| Crystal | Symmetry | System | Functional | Remark | O 1s core-level shift relative to the same site in the perfect crystal [eV] | ΔEB(O 1s) relative to the perfect-crystal O site average [eV] |
|---|---|---|---|---|---|---|
| monoclinic ZnGaInO4 | P2/m | Si incorporated on the Ga sublattice, Ga and Zn ordered in rows, charge +1, atom: O with 1 Si at 1.67 Å, 1 Ga at 2.00 Å and 1 Zn at 2.10 Å, 1.7 Å from the defect | PBEsol ΔSCF on r²SCAN geometries | such values missed their lab check | 0.96 | 1.22 |